Within GGA-PBEsol, Co-site Ru in TiCoSi (space group #189) (16.7% Ru-doped) (remark: doubtful) is found to have a cell spin magnetic moment of 0.277 Bohr magnetons.
Ni₂CuAu₅ (space group #10) was studied in PET-OMat-S (machine-learned potential), where its formation energy from the elements equals 0.08 eV atom⁻¹.
Within GGA-PBEsol, a (010)-oriented Rb₂CaHfSe₄ surface (space group #12) (slab thickness = 10.1 Å) is found to have a mean nearest-neighbor separation of 2.801 Å, a separation of the film's two opposite outermost atomic planes of 9.068 Å and a shortest interatomic distance of 2.473 Å.
Within GGA-PBE, Ni-site Cr in monoclinic nickel tungstate (1 in every 4 substituted) is found to have a length of lattice vector a of 4.616 Å, a unit cell dimension b of 5.695 Å, a cell length c of 4.975 Å, an average distance from the impurity site to the 6 nearest atoms of 2.003 Å and a relative change in volume per atom of -0.077 %.
Within Stillinger-Weber (force field), CdZnS₂ (space group #160) is found to have an average volume per atom of 22.2 Å3/atom.
a (0001)-oriented HfZr₃ surface (space group #194) (slab thickness = 5.1 Å) was studied in GGA-PBEsol, where its surface formation energy equals 1.72 J/m².
Within HSE06@PBE, a 2D sheet of Sb₄SeTe₅ (space group #12) (2L) is found to have a conduction band minimum below the vacuum level of 4.23 eV.
Al6PSb5 (space group Pm) was studied in GGA-PBEsol, where its average electron effective mass equals 0.17 mₑ.
Within r²SCAN+D3(BJ), the (100) surface of α-CdSO4 (space group Pmn21) (13.0 Å film) is found to have a conduction band minimum below the vacuum level of 4.28 eV.
Within GGA-PBE, a neutral O vacancy (site 3 of 3) in SiO2 (space group Ima2) (36-atom cell) is found to have a calculated largest gap near E_F of 5.297 eV and a calculated highest occupied to lowest unoccupied eigenvalue gap of 5.297 eV. As measured, undoped SiO2 (amorphous) has a band gap of 9.1 eV.
Within GGA-PBEsol, Ti-site Zr (site 3 of 3) in Ti₄Nb₃Al₉ (space group #123) (1 in every 8 substituted) is found to have a substitution energy of -0.15 eV.
A sheet of monoclinic GaTe (space group C2/m) (1 layer) was studied in PBE+D3(BJ), where its formation energy from the elements equals -0.24 eV atom⁻¹.